Relaxed structures from a DFT study of the etch step (*Si)2(*SiH)SiH + H(g) → (*Si)2SiH2 + *SiH• (H• breaking the Si-Si dimer bond; biaxially strained by +2%) on Si(100)-(2×1), with one H on each dimer atom

They can include metastable forms, forms that only their symmetry keeps from distorting, and reference structures, such as a clean host or a free molecule. Many lattices were held, and may come from another functional. Learned potentials proposed many of the starting structures, and made any amorphous part.

A slab (25 H and 56 Si atoms, net moment 1 μB), relaxed in r2SCAN+rVV10 with the first 32 atoms held:
81
Lattice="11.089 0 0 0 11.089 0 0 0 22.5" pbc="T T F"
H 0.822 0.822 6.005
H 6.364 0.82 6
H 1.95 1.95 6.005
H 7.497 1.953 6
H 3.594 3.594 6.005
H 9.136 3.592 6
H 4.723 4.723 6.005
H 10.269 4.725 6
H 0.82 6.364 6
H 6.366 6.366 6.005
H 1.953 7.497 6
H 7.495 7.495 6.005
H 3.592 9.136 6
H 9.139 9.139 6.005
H 4.725 10.269 6
H 10.267 10.267 6.005
Si 0 0 6.928
Si 5.545 0 6.928
Si 2.772 2.772 6.928
Si 8.317 2.772 6.928
Si 0 5.545 6.928
Si 5.545 5.545 6.928
Si 2.772 8.317 6.928
Si 8.317 8.317 6.928
Si 4.158 1.386 8.287
Si 9.703 1.386 8.287
Si 1.386 4.158 8.287
Si 6.931 4.158 8.287
Si 4.158 6.931 8.287
Si 9.703 6.931 8.287
Si 1.386 9.703 8.287
Si 6.931 9.703 8.287
Si 8.288 0.028 9.618
Si 5.565 2.75 9.62
Si 11.077 2.791 9.603
Si 8.33 5.523 9.616
Si 2.756 5.562 9.623
Si 0.025 8.292 9.619
Si 5.519 8.342 9.627
Si 2.797 11.065 9.624
Si 1.38 1.383 10.861
Si 4.153 4.142 10.881
Si 6.915 6.918 10.877
Si 9.694 9.701 10.854
Si 6.925 1.392 11.047
Si 9.715 4.161 11.003
Si 1.395 6.928 11.042
Si 4.159 9.705 11.06
Si 8.303 8.325 12.142
Si -0.001 11.074 12.141
Si 2.742 2.778 12.161
Si 5.535 5.522 12.18
Si 8.375 2.759 12.379
Si 11.069 5.551 12.402
Si 2.784 8.297 12.442
Si 5.541 0.016 12.452
Si 7.087 4.379 13.528
Si 9.791 1.282 13.625
Si 3.976 1.433 13.65
Si 1.415 4.075 13.624
Si 9.645 7.062 13.61
Si 7.012 9.617 13.64
Si 1.288 9.766 13.626
Si 4.249 6.814 13.683
H 6.032 3.606 14.6
Si 2.178 0.497 14.821
Si 0.507 2.233 14.821
Si 7.868 6.153 14.828
Si 6.093 7.785 14.836
Si 10.563 8.862 14.815
Si 8.844 10.555 14.821
Si 3.149 5.056 14.879
Si 4.512 3.142 15.139
H 2.562 0.146 16.22
H 0.138 2.595 16.222
H 2.705 5.51 16.229
H 8.216 5.716 16.213
H 5.755 8.14 16.247
H 10.917 8.483 16.215
H 8.488 10.925 16.223
H 4.784 2.754 16.552

A slab (25 H and 56 Si atoms, net moment 1 μB), relaxed in r2SCAN+rVV10 with the first 32 atoms held:
81
Lattice="11.089 0 0 0 11.089 0 0 0 25" pbc="T T F"
H 0.822 0.822 6.006
H 6.364 0.82 6
H 1.95 1.95 6.006
H 7.497 1.953 6
H 3.594 3.594 6.006
H 9.136 3.592 6
H 4.723 4.723 6.006
H 10.269 4.725 6
H 0.82 6.364 6
H 6.366 6.366 6.006
H 1.953 7.497 6
H 7.495 7.495 6.006
H 3.592 9.136 6
H 9.139 9.139 6.006
H 4.725 10.269 6
H 10.267 10.267 6.006
Si 0 0 6.928
Si 5.544 0 6.928
Si 2.772 2.772 6.928
Si 8.317 2.772 6.928
Si 0 5.544 6.928
Si 5.544 5.544 6.928
Si 2.772 8.317 6.928
Si 8.317 8.317 6.928
Si 4.158 1.386 8.287
Si 9.703 1.386 8.287
Si 1.386 4.158 8.287
Si 6.931 4.158 8.287
Si 4.158 6.931 8.287
Si 9.703 6.931 8.287
Si 1.386 9.703 8.287
Si 6.931 9.703 8.287
Si 8.293 0.024 9.619
Si 5.569 2.747 9.623
Si 11.084 2.789 9.618
Si 8.325 5.525 9.62
Si 2.749 5.568 9.622
Si 0.023 8.294 9.618
Si 5.527 8.321 9.618
Si 2.792 11.08 9.621
Si 1.412 1.411 10.905
Si 4.159 4.158 10.87
Si 6.906 6.905 10.905
Si 9.702 9.703 10.863
Si 6.933 1.385 11.048
Si 9.709 4.158 11.004
Si 1.384 6.933 11.044
Si 4.16 9.697 11.004
Si 0.005 0.003 12.15
Si 2.81 2.81 12.22
Si 5.507 5.507 12.221
Si 8.314 8.311 12.152
Si 8.352 2.777 12.397
Si 11.065 5.537 12.399
Si 2.78 8.342 12.399
Si 5.541 11.055 12.397
Si 9.794 1.3 13.63
Si 4.099 1.424 13.64
Si 1.434 4.104 13.65
Si 6.892 4.217 13.641
Si 9.615 7.014 13.632
Si 7.015 9.61 13.63
Si 1.301 9.79 13.63
Si 4.211 6.881 13.651
Si 2.242 0.526 14.827
Si 0.529 2.241 14.829
Si 7.789 6.074 14.829
Si 6.074 7.787 14.829
Si 10.556 8.849 14.814
Si 8.844 10.56 14.812
Si 5.516 2.799 14.894
Si 2.722 5.593 14.966
H 1.758 6.555 15.584
H 6.297 2.021 15.906
H 3.423 4.891 16.077
H 2.586 0.165 16.234
H 0.166 2.581 16.236
H 8.15 5.729 16.236
H 5.734 8.15 16.237
H 10.905 8.5 16.222
H 8.49 10.914 16.218

A slab (25 H and 56 Si atoms, net moment 1 μB), relaxed in r2SCAN+rVV10 with the first 32 atoms held:
81
Lattice="11.089 0 0 0 11.089 0 0 0 25" pbc="T T F"
H 0.822 0.822 6.005
H 6.364 0.82 6
H 1.95 1.95 6.005
H 7.497 1.953 6
H 3.594 3.594 6.005
H 9.136 3.592 6
H 4.723 4.723 6.005
H 10.269 4.725 6
H 0.82 6.364 6
H 6.366 6.366 6.005
H 1.953 7.497 6
H 7.495 7.495 6.005
H 3.592 9.136 6
H 9.139 9.139 6.005
H 4.725 10.269 6
H 10.267 10.267 6.005
Si 0 0 6.928
Si 5.545 0 6.928
Si 2.772 2.772 6.928
Si 8.317 2.772 6.928
Si 0 5.545 6.928
Si 5.545 5.545 6.928
Si 2.772 8.317 6.928
Si 8.317 8.317 6.928
Si 4.158 1.386 8.287
Si 9.703 1.386 8.287
Si 1.386 4.158 8.287
Si 6.931 4.158 8.287
Si 4.158 6.931 8.287
Si 9.703 6.931 8.287
Si 1.386 9.703 8.287
Si 6.931 9.703 8.287
Si 8.294 0.023 9.617
Si 5.569 2.748 9.622
Si 11.081 2.792 9.619
Si 8.322 5.526 9.618
Si 2.749 5.568 9.622
Si 0.026 8.291 9.617
Si 5.525 8.325 9.62
Si 2.791 11.084 9.618
Si 1.412 1.414 10.904
Si 4.16 4.158 10.87
Si 6.905 6.906 10.905
Si 9.704 9.701 10.86
Si 6.934 1.385 11.044
Si 9.698 4.158 11.004
Si 1.387 6.932 11.047
Si 4.161 9.708 11.003
Si 0.006 0.004 12.146
Si 8.314 8.312 12.149
Si 2.814 2.808 12.22
Si 5.51 5.503 12.221
Si 8.344 2.778 12.4
Si 11.058 5.537 12.395
Si 2.781 8.349 12.395
Si 5.54 11.063 12.399
Si 9.792 1.299 13.626
Si 4.106 1.431 13.649
Si 1.427 4.095 13.64
Si 4.222 6.891 13.642
Si 9.614 7.013 13.627
Si 7.018 9.614 13.627
Si 1.303 9.792 13.626
Si 6.886 4.211 13.652
Si 2.243 0.525 14.826
Si 0.526 2.236 14.826
Si 7.791 6.074 14.828
Si 6.081 7.792 14.827
Si 10.563 8.843 14.807
Si 8.854 10.552 14.809
Si 2.754 5.563 14.891
Si 5.576 2.74 14.965
H 6.519 1.797 15.639
H 1.899 6.415 15.777
H 4.844 3.47 16.038
H 2.581 0.161 16.234
H 0.165 2.581 16.233
H 8.155 5.737 16.236
H 5.736 8.153 16.234
H 10.914 8.493 16.215
H 8.507 10.901 16.218
